transition state of the gas-phase ligand exchange MoCl5 + Al(N(CH3)2)3 → Mo(N(CH3)2)Cl4 + Al(N(CH3)2)2Cl, doublet path, step 2 of 2
functional: ωB97X-D3(BJ)
imaginary frequency magnitude: 60 cm-1
Hirshfeld group charge Q of the atoms originating from the first reactant: -0.01 e
excess of spin-up over spin-down electrons on the first reactant's atoms: 0.98

the aqueous cleavage of the Zr-N bond of ZrF3-NHZr(OH)3 (a cluster model of the oxidised surface of a nitride of Zr) by OH⁻, 3 further explicit waters, etchant at 1 mol/L, hydrolysis
functional: ωB97M-V/C-PCM//B3LYP-D4
remark: this method missed its lab check; the metal has fewer neighbors than in many solids, so may react far more easily than its film; the metal may hold too few waters; ωB97M-V's barriers on metals are below measured ones; forms with a further bridge, which can be much lower, were left out
Δ‡G at 25 °C (greatest increase from the reactants or any preceding local minimum): 102.1 kJ mol⁻¹
log10 of the reaction rate per bond in 1/s from the Eyring equation at 25 °C with 1 M etchant: -5.1

Be-substituted wurtzite ZnO (8.33% cation-site substitution), uniform switching path through layered-hexagonal, (0001) film, ε_biax = -3%, one quasirandom Zn44Be4O48 cell
functional: r²SCAN+rVV10
remark: this method missed its lab check; real films switch at far lower fields
homogeneous-switching coercive field from the path's steepest slope, forward: 46.9 MV/cm
intrinsic coercive field from the maximum slope of the switching path, backward: 47.1 MV/cm

amorphous In-Ga-Zn-O (In:Ga:Zn = 4:1:1), In atom (bonded to 5 O; to 6 O without the defect; 2.29 Å from the defect) at an O vacancy (charge +2; the missing O was bonded to 3 In and 2 Zn; nearest metals In at 2.3 Å, Zn at 2.5 Å, In at 2.5 Å, Zn at 2.5 Å and In at 2.6 Å)
functional: HSE06 on r²SCAN geometries
remark: such values missed their lab check, which had only other elements; a learned potential made the glass; includes a lasting rearrangement of the glass
¹¹⁵In C_Q: 197 MHz

the aqueous conversion of [Pb(C2H4NO2)2] (distorted seesaw, singlet, ligand bound by 2 amine N and 2 carboxyl O) to [Pb(C2H4NO2)2(H2O)] (square pyramidal, singlet, ligand bound by 2 amine N and 2 carboxyl O), balanced by liquid water; ligand, in any protonation state: glycinate
functional: PBE0-D3(BJ)/SMD//B3LYP-D4 with no outer waters
remark: not checked against measurements
standard free energy change ΔG° at 25 °C: 17.5 kJ mol⁻¹

ordered Mg0.5Zn0.5Se (space group P-4m2, tetragonal), Bi substitutional on Se (Bi_Se), ordered alloy, under the most favorable growth conditions for the defect, Δμ_Bi = 0 eV and Δμ_Se = -1.66 eV relative to the elemental phases
functional: r²SCAN+rVV10 with HSE06 band edges
remark: not checked against measurements
E_f(q = +2, E_F = E_VBM): 0.64 eV
E_f(q = +1, E_F = E_VBM): 0.91 eV
E_f(q = 0, E_F = E_VBM): 1.91 eV
E_f(q = -1, E_F = E_VBM): 3.74 eV
formation energy ΔE_f with the Fermi level at the center of the bandgap: 1.91 eV

gas-phase protonolysis AlH(CH3)2 + CH3CH(CH3)OH → AlH(CH3CH(CH3)O)(CH3) + CH4
functional: transition-state theory with Eckart tunneling on PW6B95-D3(BJ)//ωB97X-D3(BJ)
remark: the same calculation in ωB97M-V missed its lab check on rates; overstated, as the saddle lies below the reactants
log10(k_∞/cm³ molecule⁻¹ s⁻¹) at 100 °C: -12.7
log10(k_∞/cm³ molecule⁻¹ s⁻¹) at 200 °C: -13.3
log10(k_∞/cm³ molecule⁻¹ s⁻¹) at 300 °C: -13.6
log10(k_∞/cm³ molecule⁻¹ s⁻¹) at 400 °C: -13.8

surface step SiH3N(CH3)2(ads) → N(CH3)2(ads) + SiH3(ads) on Ni/Si-terminated NiSi(111) with a preadsorbed CH2CHCH2 coverage of 1.7 nm⁻², cell cross-section 1.16 nm^2
functional: harmonic transition-state theory on r²SCAN+rVV10//rev-vdW-DF2
remark: the same calculation in rev-vdW-DF2 missed its lab check on clean surfaces' barriers; an adsorbed state may be short-lived; may be too fast, as any rise to the separated fragments isn't counted
decadic logarithm of the forward rate coefficient in s⁻¹ at 200 °C: 11.0
decadic logarithm of the forward rate coefficient in s⁻¹ at 300 °C: 11.3
decadic logarithm of the forward rate coefficient in s⁻¹ at 400 °C: 11.6

amorphous indium gallium magnesium oxide (In:Ga:Mg = 1:1:1 in atomic ratio) with interstitial hydrogen, 154-atom supercell, sample 6
functional: HSE06 (relaxed in HSE06)
remark: a learned potential made the glass; the activation energy is too high, to judge by measurements on In-Ga-Zn oxides
minimax barrier for long-range diffusion starting at the lowest-energy site, charge state +1: 1.31 eV

o-HfO2 (space group Pca21, orthorhombic), C–Y defect pair (C_O–Y_Hf), charge 0, at a 4-fold site of O, C1 symmetry, local vibrational mode: the only one, mainly a stretch of O-C
functional: PBEsol at r²SCAN's lattice
remark: its lab check passed, but had no case like this
harmonic wavenumber ν̃: 921 cm-1

reaction iPr-dad* → CH3CH(CH3)NCHCH* + CH3CH(CH3)N* on Al-terminated NiAl(100), iPr-dad: 1,4-diisopropyl-1,4-diazabutadiene
functional: harmonic transition-state theory on r²SCAN+rVV10//rev-vdW-DF2
remark: the same calculation in rev-vdW-DF2 missed its lab check on barriers
decadic logarithm of the forward rate coefficient in s⁻¹ at 200 °C: 7.0
decadic logarithm of the forward rate coefficient in s⁻¹ at 300 °C: 8.1
decadic logarithm of the forward rate coefficient in s⁻¹ at 400 °C: 8.9
log10 k_b (s⁻¹ per site, unit coverages) at 300 °C: 0.1
log10 of the reactive sticking coefficient at 300 °C: 0.0

NiCp adsorbed on Si-terminated NiSi2(111) precovered with 15.6 Ni per nm², 1.15 nm² cell
functional: rev-vdW-DF2
net charge of the adsorbed species by Bader analysis: -0.02 e
adsorption-induced work function change: -0.58 eV
highest-frequency harmonic mode of the adsorbate: 3155 cm-1